Calculated properties

[optB86b-vdW] wurtzite ZnTe (P63mc), Ta at the Zn position (Ta_Zn), 1 in 18 (remark: doubtful: the moment doesn't fit the electron count, so bands are partly filled on this k-mesh): net spin moment of the cell = 2.75 μB, largest spin moment on one atom = 1.451 μB
[DFT-HSE06] KNa2YCl6 (R3), O substituting for Cl (site 1 of 2), 1 in 18: calculated widest gap near the Fermi level = 3.352 eV, calculated gap between filled and empty levels = 3.352 eV, net spin moment of the cell = 1 μB, largest spin moment on one atom = 0.889 μB
[DFT-r2SCAN] WMo3Cu2Al10 (Cmmm), Nb at the Mo position (Nb_Mo) (next to 12 Al), 1 in 6: lattice constant a = 7.522 Å, lattice constant b = 16.54 Å, lattice constant c = 3.759 Å, mean distance from the doped site to its 12 nearest neighbours = 2.803 Å, change in volume per atom = 0.824 %
[HSE03] HgN2 (C2/m): calculated band gap = 0.9 eV
[DFT-PBEsol] Ta3Ga2N (P4132): density of states within about 0.4 eV of the Fermi level = 0.410 states/eV per atom, shear modulus (Hill average) = 111.0 GPa, Young's modulus (Hill average) = 286.6 GPa, elastic constant C11 = 355.5 GPa, elastic constant C12 = 165.0 GPa, elastic constant C44 = 122.9 GPa
[DFT-HSE06] Au2CuSn4 (C2/m), (110) surface, 3.9 Å film: calculated band gap = 0.0 eV
[r²SCAN+rVV10] HfNi3Ge2(10-10) surface (P63/mmc), 10.5 Å film: calculated band gap = 0.0 eV
[HISS] CaPS3 (R-3), free-standing 2D crystal, 2 layers: calculated band gap = 4.5 eV
[optB88-vdW] Sr3Nb4O12 (Im-3): density of states within about 0.4 eV of the Fermi level = 0.174 states/eV per atom
[DFT-r2SCAN] Hägg carbide χ-Fe5C2(0 0 1) surface, 4.9 Å film: net moment = 1.7 μB per atom
[SevenNet-l3i5 (machine-learned potential)] CaPt2 (P63/mmc): energy of formation = -0.9 eV per atom
[HISS+SOC] AlSiTe (R-3m), free-standing 2D crystal, 2 layers: calculated smallest direct gap = 2.484 eV, hole mass (harmonic mean over directions) = 2.388 m_e
[SevenNet-l3i5 (machine-learned potential)] ordered Ga0.125Al0.875Sb (Pmm2): volume = 30 Å³ per atom
[DFT-HSE06] Sc8PdCu2 (C2/m), neutral antisite Cu on the Sc sublattice (Cu_Sc) (site 1 of 4), 33-atom cell, from the pure elements (remark: doubtful: it includes the strain energy of another functional's geometry): defect formation energy = 0.1 eV
[PET-OMAD-S (machine-learned potential)] Sc2Se2Te (Immm), (100) surface, 7.8 Å film: surface energy = 0.8 J/m²
[vdW-DF-cx] Y3PdNiCuAl3 (P3), neutral antisite Y on the Al sublattice (Y_Al), 27-atom cell, from the pure elements (remark: doubtful: it includes the strain energy of another functional's geometry): defect formation energy = 1.2 eV
[DFT (LDA)] CaBiO2Cl (P21/m), (010) surface, 10.2 Å film: calculated band gap = 3.1 eV
[SevenNet-0 (machine-learned potential)] CsRu2As2 (I4/mmm): bulk modulus = 37 GPa
[DFT-HSE06] Ti3Ir2NiGa2Si (Amm2): volume = 14 Å³ per atom
[DFT-HSE06] SnMoSe3Te (P3m1), Bi substituting for Te, 1 in 4: density of states within about 0.4 eV of the Fermi level = 0.175 states/eV per atom
[DFT-r2SCAN] HfPd8Al2 (Immm), neutral Hf self-interstitial (Hf_i), 33-atom cell: largest shift of a host atom = 0.156 Å
[PET-OMAD-S (machine-learned potential)] BaSr3Se3Te (Immm): energy of formation = -1.9 eV per atom
[DFT (LDA)] ScAuAl (P-62c), Ag at the Au position (Ag_Au) (next to 6 Al and 3 Sc), 1 in 12 (remark: doubtful: the cells may differ in a second way, such as a distortion that only some of them made, so their differences needn't come from the stated change): density of states within about 0.4 eV of the Fermi level = 0.388 states/eV per atom
[SCAN] Ru5Ni3 (P-6m2), Ag at the Ru position (Ag_Ru) (site 2 of 3), 5% Ag: density of states within about 0.4 eV of the Fermi level = 1.166 states/eV per atom
[DFT-HSE06] Cu2SiSe3(1 0 0) surface (Cmc21), 17.2 Å film: electron affinity = 3.5 eV
[DFT-PBEsol] CdHgZn2Te4 (Amm2), neutral antisite Cd on the Hg sublattice (Cd_Hg), 32-atom cell, from the pure elements: defect formation energy = -0.5 eV
[r²SCAN+SOC] Rb3As2 (C2/c) (remark: doubtful: it includes the strain energy of another functional's geometry): energy of formation = -0.5 eV per atom
[SCAN+rVV10] ordered Hf0.5Ti1.5P (I4mm) (remark: doubtful: it includes the strain energy of another functional's geometry): energy of formation = -1.2 eV per atom
[DFT (LDA)] Mg2TiGa (P4/mmm): density of states within about 0.4 eV of the Fermi level = 0.547 states/eV per atom
[DFT-PBEsol] MgSc2Al9 (P4/mmm): density of states within about 0.4 eV of the Fermi level = 0.384 states/eV per atom
[SOGGA11] TiIr2In (P4/mmm), neutral Ti vacancy, 32-atom cell: density of states within about 0.4 eV of the Fermi level = 0.372 states/eV per atom
[DFT-r2SCAN] Zr12Ag2ZnGa (Fm-3): energy of formation = -0.1 eV per atom